r2SCAN predicts that La$_4$Si$_2$O$_7$Se$_3$ in #141 has a modulus of rigidity of 47.0 GPa, a Young's modulus of 123 GPa, a Poisson's ratio ν of 0.31, a density of 5.71 g/cm^3, a bulk modulus (K) of 105 GPa and a universal elastic anisotropy index of 0.21. When it is measured, the density is 5.753 g/cm³ (tetragonal, calculated from X-ray cell). r2SCAN gives Hf6ON2 in P-31m an unscreened plasma energy of the conduction electrons of 2.66 eV, a minimum Drude plasma frequency over polarization directions of 2.61 eV, a fraction of incident sunlight absorbed by an opaque specimen of 51 %, a VLT (10 nm film) of 32 % and a ⟨ε$_2$^inter⟩ (800–2500 nm) of 27. r2SCAN predicts that PdRh$_7$ in #225 has a reflectance dip wavelength of 420 nm and a reflectivity at the bottom of the spectral dip of 77 %. r²SCAN shifted to the HSE06 gap predicts that Ag2MnGeS4 in Pna21 has a calculated onset–gap separation (E$_{onset}$ − E$_{gap}$) of 0.13 eV, a direct absorption onset at α = 10 μm⁻¹ of 3.14 eV, a direct contribution to the absorption coefficient at 589 nm of 0.00 per μm and a photovoltaic efficiency limit of a 0.5 μm film from direct optical transitions of 13.1 %. r²SCAN+rVV10 gives C$_{19}$H$_{15}$NO$_2$ in #2 a 2p-projected electron count per C site in the occupied bands of 2.8, a centroid of the occupied C 2p PDOS (E$_{VBM}$ = 0) of -5.42 eV, a 1s-projected electron count per H site in the occupied bands of 0.7, a centroid of the occupied H 1s PDOS (E$_{VBM}$ = 0) of -6.53 eV, a 2p-projected electron count per O site in the occupied bands of 4.5 and a centroid of the occupied O 2p PDOS (E$_{VBM}$ = 0) of -5.21 eV. r2SCAN predicts that Pt$_2$Pd$_6$Fe in #136 has a formation energy from the elements of -0.14 eV per atom. r2SCAN predicts that ZnCrY$_2$C in #123 has a ρλ product along the least favorable axis of 32.1 ×10⁻¹⁶ Ω m² and a degree of spin polarization of the current of 27 %. r2SCAN gives Mg2NF in R-3m a formation energy relative to the convex hull of 104 meV atom⁻¹, a cohesive energy E$_c$ of 4.19 eV per atom and a density of 3.08 g/cm^3. When Mg2NF (tetragonal, I41/amd) is measured, the density is 3.07 g/cm³ (X-ray density, powder X-ray diffraction). r²SCAN+rVV10 gives USc$_2$Rb$_2$S$_6$ in #12 an average Bader charge of Rb of 0.82 e, an average Bader charge of Sc of 1.88 e, an average Bader charge of U of 2.13 e and an average Bader charge of S of -1.26 e. r²SCAN+rVV10 predicts that 121Sb Mössbauer spectroscopy of Cd$_2$BaSb$_2$ in #164 has an isomer shift (IS) at the Sb site relative to InSb of 0.80 mm/s, an eQV_zz(Sb) of 2.05 mm/s, a V$_{zz}$(Sb) of -4.68 ×10²¹ V/m² and a η of the EFG at Sb of 0.00. r2SCAN gives Tb4Ni13C4 in Cmmm a bandwidth of hyperbolic dispersion of 0.00 eV and a ⟨ε$_2$^inter⟩ (800–2500 nm) of 38. r²SCAN+rVV10 gives AgIO$_2$F$_2$ in #63 a V$_{zz}$(Ag) of -10.5 ×10²¹ V/m², a η of the EFG at Ag of 0.33, a V$_{zz}$(I) of -65.8 ×10²¹ V/m², a η of the EFG at I of 0.77, a magnitude of the I quadrupole coupling constant of 1095 MHz and a max. NQR freq. (I) of 301 MHz. r2SCAN predicts that SnTi$_2$Mg in #123 has an average Bader volume per Mg atom of 6.2 Å³, an average Bader volume per Ti atom of 17.8 Å³ and an average Bader volume per Sn atom of 34.6 Å³. r²SCAN+rVV10 shifted to the HSE06 gap gives Mg$_2$TeS in #156 an ordinary refractive index at 589 nm of 2.25 and a c-axis refractive index at 589 nm of 2.30. r²SCAN+U gives MoAcBa$_2$O$_6$ in #14 a calculated bandgap energy of 0.94 eV. r²SCAN+rVV10 gives HgKRbSe in #216 a calculated bandgap energy of 2.34 eV. r²SCAN+rVV10 predicts that C20H15I2NO in P-1 has a magnitude of the N quadrupole coupling constant of 4.36 MHz and a max. NQR freq. (N) of 3.34 MHz. r2SCAN gives Sr2Pt3GaSn4 in P-4m2 a V$_{zz}$(Sr) of 2.20 ×10²¹ V/m², a η of the EFG at Sr of 0.96, a magnitude of the Sr quadrupole coupling constant of 16.2 MHz, a max. NQR freq. (Sr) of 2.49 MHz, a V$_{zz}$(Ga) of -6.73 ×10²¹ V/m² and a η of the EFG at Ga of 0.00. r²SCAN+rVV10 gives Pd$_2$Ba$_6$As in #12 (remark: metallic, and in good metals electrons carry most of the heat) a bulk modulus divided by modulus of rigidity of 2.83, a P-wave velocity V$_P$ of 2.09 km s⁻¹, a transverse acoustic velocity of 1.03 km s⁻¹, an average sound velocity of 1.15 km s⁻¹, a θ$_D$ of 94 K and a minimum lattice thermal conductivity of 0.17 W/m·K. r2SCAN predicts that AgMgIrCl6 in P-31c has a mean atomic volume of 22.3 Å3/atom. r2SCAN gives Sn$_2$In$_6$Sr in #164 a ρλ product along the least favorable axis of 45.4 ×10⁻¹⁶ Ω m². r2SCAN predicts that Sn$_2$Ir$_3$Mg$_2$ in #166 has a reflectance (λ = 450 nm) of 46 %, a reflectance (λ = 550 nm) of 55 %, a reflectance (λ = 633 nm) of 55 % and a reflectance (λ = 650 nm) of 55 %. r²SCAN+rVV10 shifted to the HSE06 gap gives C$_6$H$_{11}$NO$_4$ in #5 a direct absorption onset at α = 1 μm⁻¹ of 6.83 eV, a calculated onset–gap separation (E$_{onset}$ − E$_{gap}$) of 0.41 eV, a direct absorption onset at α = 10 μm⁻¹ of 7.44 eV, a direct contribution to the absorption coefficient at 589 nm of 0.00 per μm and a photovoltaic efficiency limit of a 0.5 μm film from direct optical transitions of 0.0 %. r²SCAN+rVV10 gives C$_{13}$H$_{14}$F$_3$NO$_3$ in #4 a mean atomic volume of 9.3 Å3/atom.